Calculated properties

compound	symmetry	method	bulk modulus K [GPa]
NiP	Cmc21, no. 36	r2SCAN	173
TbNiGa4	Cmcm, no. 63	r2SCAN	99
SrY3Sc4S8	P2/m, no. 10	r2SCAN	93
La6RhBi3Se2	C2/m	r2SCAN	56
NaLi6CaCo10Al12	P4mm, no. 99	r2SCAN	45
Ga4Si9P10Te3	Pm-3, no. 200	r2SCAN+rVV10	96
LuZr2As3	R-3m	r2SCAN	110
half-Heusler TiRhSb	F-43m, no. 216	r2SCAN	155
TlHo2(AsO4)3	I41/a	r2SCAN+rVV10	164
W2O5	C2/c, no. 15	r2SCAN+U	153
Co3NiPt5	C2	r2SCAN	231
TiVO4	C2/m, no. 12	r2SCAN+U	177
OsIr3	P63/mmc, no. 194	r2SCAN	391
Lu2YN3	Immm, no. 71	r2SCAN	180
YCuO2	P21/m, no. 11	r2SCAN+U	112
Zr3O	P321, no. 150	PBEsol	140